Computed values

Compound; Symmetry; Method; Remark; Total magnetic moment per atom [μB/atom]
SnGeTe2; R3m; HSEsol; -; 0.00
tetragonal TiSc2MgN4; No. 123; r²SCAN; the magnetic order is undecided; 0.01
tetragonal Fe2MoB2; No. 127; r²SCAN; -; 0.00
tetragonal GaNb2Ta; No. 131; PBEsol; -; 0.00
cubic Mn3NiN4; No. 221; r²SCAN; -; 0.27
rhombohedral Sc3Se4; No. 166; r²SCAN; -; 0.00
monoclinic Sn2CdO5; No. 15; r2SCAN+rVV10; -; 0.00
CsCuTeS3; P213; r2SCAN+rVV10; -; 0.00
triclinic SnHg2Ag3CsAs4Te2Se10; No. 1; r2SCAN+rVV10; -; 0.00
K2LiVO4; Pbca; r²SCAN; -; 0.00
orthorhombic Ga3Pt2IrNbZr2Li3; No. 44; r²SCAN; -; 0.00
LiCu2GaS4; I-4; r²SCAN; the magnetic order is undecided; 0.11
Sc3AlB; Pm-3m; r²SCAN; -; 0.00
orthorhombic InBaO; No. 51; PBEsol; -; 0.00
trigonal BaB3N3F2; No. 147; r²SCAN; -; 0.00
tetragonal Ag2SrO4; No. 88; r2SCANh; -; 0.00
HfGe; Pnma; r²SCAN; -; 0.00
orthorhombic In3Li2Ge3; No. 44; PBEsol; -; 0.00
Mg5Te4Se; P3m1; r2SCAN+rVV10; -; 0.00
trigonal Mo2Si2O7; No. 162; r2SCAN+U; -; 0.00
monoclinic W4Ta2Er4TlRbO24; No. 4; PBE0; 4f moments left out; 0.00
tetragonal hafnium monoboride; No. 141; r²SCAN; -; 0.00
Ti2MoB; Cmcm; r²SCAN; the magnetic order is undecided; 0.00
NiPt6I14; Cmce; r²SCAN; -; 0.00
Ir2Si; Fm-3m; r²SCAN; -; 0.00
orthorhombic Zn2CuCa; No. 63; r²SCAN; -; 0.00
Mo4BP3; P63/mmc; PBEsol; -; 0.00
orthorhombic MnSr2Te6; No. 38; r2SCAN+rVV10; -; 0.00
TiOsP; P-62m; r2SCAN+rVV10; -; 0.00
Ga2Te5; P4/nnc; r2SCAN+rVV10; -; 0.00
tetragonal Bi2OS2; No. 129; HSE06+D3; -; 0.00
tetragonal Al10Ag3Na4Si4; No. 139; r²SCAN; -; 0.00